[DFT (r2SCAN)] 4H polytype of SiC (P6₃mc) in which sulfur occupies 1.56% of the silicon sites (7.6×10²⁰ dopants per cm³), periodic array of neutral dopants, site beside 4 C (hexagonal), at the undoped r2SCAN lattice, site symmetry m, no spin-orbit coupling (remark: not checked against measurements; another form is close in energy, and other methods may prefer it): ΔE of the fourth-lowest split CBM level relative to the undoped CBM = 0.067 eV, spectral weight of the fourth-lowest level into which the conduction band edge splits = 18 %